BP in P63/mmc, nanosheet, 3 layers thick / rVV10 / electron effective mass m* 0.06 m_0
InAl2Ga3N6 in Cm / DFT (PBE) / electron effective mass m* 0.19 m_0
FeOCl-type ZrNI, nanosheet, 1 monolayer / PBE+D3(BJ) / electron effective mass m* 0.28 m_0
ordered Sc0.5In0.5N in Cm / DFT (PBEsol) / electron effective mass m* 0.49 m_0
vacancy-ordered double perovskite Cs2TeCl6 in Fm-3m / DFT (PBEsol) / electron effective mass m* 0.61 m_0
Zn3MoN4 in Pmn21 / GLLB-SC / electron effective mass m* 1.62 m_0
Mg4Cd3O7 in C2/m / r2SCAN meta-GGA / electron effective mass m* 0.27 m_0
ZnSiO3 in C2/m / DFT (PBE) / electron effective mass m* 0.31 m_0
PbGe3STe3 in Pm / GLLB-SC (remark: doubtful) / electron effective mass m* 0.50 m_0
BN in P-6m2, nanosheet, 3 layers thick / rev-vdW-DF2 / electron effective mass m* 0.52 m_0
Bi2MnSe2Te2 in R3m / PBE+D3(BJ) (remark: doubtful) / electron effective mass m* 0.14 m_0
ordered W0.5Mo0.5O2 in Cm / PBE+D3(BJ) (remark: doubtful) / electron effective mass m* 0.65 m_0
Li3PSe3S in Cm / PBE+D4 (remark: doubtful) / electron effective mass m* 1.05 m_0
Al3As2PO12 in C2 / DFT (PBE) / electron effective mass m* 0.65 m_0
SrTlI3 in Cmcm / GLLB-SC / electron effective mass m* 0.55 m_0
ordered W0.25Mo0.75S1.25Se0.75 in Pm / r2SCAN+rVV10 (remark: doubtful) / electron effective mass m* 0.68 m_0